Task: estimate the rVV10 result for a sheet of GeI2 (space group P63mc) (4 layers).
Answer: ionisation energy 5.99 eV

Task: estimate the HSE06 result for a V_As[0] center (site 4 of 4) in InGa6As4Sb3 (space group P1) (28-site supercell, all Δμ = 0 relative to the elemental phases) (remark: doubtful: it includes the strain energy of another functional's geometry).
Answer: formation enthalpy 3.15 eV

Task: estimate the HSE06 result for a Lu_La center in LaRuGeSi2 (space group I4mm) (1-in-9 replacement).
Answer: density of states within about 0.4 eV of the Fermi energy 0.294 states/eV per atom

Task: estimate the HSE06 result for an In_Sn center (site 3 of 3) in intermetallic Ru5Sn7 (space group I4mm) (1-in-21 replacement).
Answer: density of states within about 0.4 eV of the Fermi energy 0.517 states/eV per atom

Q: What does r²SCAN+D4 give for cesium potassium bromide (CsK2Br3) (space group Immm)?
A: The orientationally averaged effective hole mass (harmonic average) is 1.516 m₀.

Task: estimate the r²SCAN+rVV10 result for TiCoGeSi (space group Pmn2_1).
Answer: density of states within about 0.2 eV of the Fermi energy 0.514 states/eV per atom

Q: What does HISS give for the (11-20) surface of MgZn3Se3Te (space group P3m1) (4.1 Å film)?
A: The computed direct gap Eg,dir is 4.026 eV.

Q: What does r2SCAN give for the (100) surface plane of potassium platinum antimonide (K2PtSb2) (space group Cmcm) (13.8 Å thick layer)?
A: The ionisation energy is 2.98 eV.

Q: What does PBEsol+D3 give for TlSe-type KInS2?
A: The orientationally averaged effective hole mass (harmonic average) is 1.045 m₀.

Task: estimate the r2SCAN result for a La_Al[0] center (site 1 of 4) in intermetallic SrLa3Al8 (space group Cm) (36-site supercell).
Answer: density of states within about 0.4 eV of the Fermi energy 0.524 states/eV per atom

Task: estimate the PBEsol result for a neutral Se interstitial in K2SnSe3 (space group P-1) (36-atom cell, from the pure elements).
Answer: formation enthalpy 0.53 eV

Q: What does HSE06 give for intermetallic LaZr2Sn (space group Cmcm) (remark: doubtful: it includes the strain energy of another functional's geometry)?
A: The enthalpy of formation is -0.52 eV per atom.

Q: What does HSE06 give for the (010) surface plane of magnesium mercury telluride (MgHg2Te3) (space group Cc) (13.7 Å thick layer)?
A: The computed direct gap Eg,dir is 1.514 eV.

Q: What does r2SCAN give for a Ba_Rb center in rubidium nickel bromide (Rb2NiBr5) (space group I4mm) (1-in-8 replacement)?
A: The computed maximum bandgap in the neighbourhood of the Fermi energy is 0.460 eV and the computed energy gap between occupied and unoccupied states is 0.087 eV.

Task: estimate the PET-MAD-S 1.6+D3(BJ) (machine-learned potential) result for a sheet of WMoS4 (space group Pc) (2 layers).
Answer: cleavage energy Ecl 0.51 J/m2

Task: estimate the MACE-MPA-0 (machine-learned potential) result for ordered RbI0.25Cl1.75 (space group Amm2) (remark: doubtful: the cell and its end members may not have kept one structure).
Answer: excess enthalpy over a mechanical mixture of I4/mmm RbCl2 and I4/mmm RbI2 28.20 meV atom⁻¹

Q: What does r²SCAN+rVV10 give for the (11-20) surface plane of rubidium magnesium chromium bromide (RbMgCrBr6) (space group P312) (10.0 Å thick layer) (remark: doubtful: it includes the strain energy of another functional's geometry)?
A: The γ_surf is 0.32 J/m2.

Q: What does HSE06 give for the (10-10) surface of Y3Se2 (space group R-3c) (7.9 Å film) (remark: doubtful: it includes the strain energy of another functional's geometry)?
A: The γ_surf is 0.89 J/m2.

Q: What does HISS+SOC give for Ga6AlP4As3 (space group Imm2)?
A: The computed maximum bandgap in the neighbourhood of the Fermi energy is 2.214 eV and the computed energy gap between occupied and unoccupied states is 2.214 eV.

Task: estimate the HSE06 result for a neutral S vacancy (next to 2 Mo and 1 Ta) in a sheet of TaMo2S6 (27-atom cell).
Answer: density of states within about 0.4 eV of the Fermi energy 0.160 states/eV per atom

Task: estimate the PBEsol result for the (101) surface plane of hafnium palladium hydride (Hf2PdH2) (space group I4/mmm) (9.2 Å thick layer).
Answer: density of states within about 0.2 eV of the Fermi energy 0.677 states/eV per atom

Task: estimate the PBEsol result for a N_C center (site 5 of 5) in WTi2Si2C5 (space group R3m) (5% N doping) (remark: doubtful: a reported test of magnetic order or of stability may not show what is said of it).
Answer: density of states within about 0.4 eV of the Fermi energy 0.211 states/eV per atom

Q: What does optB88-vdW give for Ge substituting for Ga in GaAl2BAs4 (space group R3m) (1 in 4) (remark: doubtful: it includes the strain energy of another functional's geometry)?
A: The substitution energy E_sub is 1.37 eV.

Q: What does PBEsol give for intermetallic Cu7In6 (space group R-3m) (remark: without LO-TO splitting)?
A: The ω_max(Γ) is 223 cm-1.

Task: estimate the r²SCAN+rVV10 result for a neutral Sb vacancy in TiMn2Sb (space group Fm-3m) (32-atom cell, from the pure elements) (remark: doubtful).
Answer: formation enthalpy 2.59 eV

Task: estimate the HSE06 result for the ordered CdSe0.5Te0.5 (110) surface (space group I-42d) (6.7 Å thick layer).
Answer: mean nearest-neighbour distance 2.653 Å, geometric slab thickness excluding atomic radii 5.050 Å and shortest interatomic distance d_min 2.586 Å

Q: What does HSE06 give for an As_Si center in dinickel orthosilicate spinel (1-in-8 replacement)?
A: The computed maximum bandgap in the neighbourhood of the Fermi energy is 1.962 eV, the computed energy gap between occupied and unoccupied states is 1.425 eV, the net magnetic moment of the simulation cell (spin only) is 31 Bohr magnetons and the maximum site-projected spin moment is 1.744 Bohr magnetons.

Task: estimate the PET-OMat-S (machine-learned potential) result for Sr2SeH2 (space group C2/m).
Answer: volume 20.5 Å3/atom

Task: estimate the r2SCAN result for Rb3AuSn4 (space group Pmmn).
Answer: volume 39.8 Å3/atom

Q: What does r2SCAN give for a Ga_Sn center (site 1 of 3) in intermetallic PdSn5 (space group Fmmm) (1-in-20 replacement)?
A: The density of states within about 0.4 eV of the Fermi energy is 0.420 states/eV per atom.

Task: estimate the HISS result for the Hg3STe2 (010) surface (space group Cmc2_1) (3.8 Å thick layer).
Answer: ionisation energy 5.83 eV

Q: What does optB88-vdW give for the intermetallic TiTaMoRh (110) surface (space group F-43m) (8.8 Å thick layer) (remark: doubtful: it includes the strain energy of another functional's geometry)?
A: The γ_surf is 2.68 J/m2.